Simulation summary

Al at the La position in cubic lanthanum sesquioxide (24d Wyckoff site with 6 oxygen neighbors, average site–O distance 2.45 Å) was studied in r2SCAN, where its nearest-neighbour Al–O distance, charge state +2 equals 1.80 Å, its off-center distance of the Al dopant, charge state +2 equals 0.62 Å, its nearest-neighbour Al–O distance, charge state 0 equals 1.86 Å, its off-center distance of the Al dopant, charge state 0 equals 0.30 Å, its nearest-neighbour Al–O distance, charge state -1 equals 1.82 Å and its off-center distance of the Al dopant, charge state -1 equals 0.73 Å.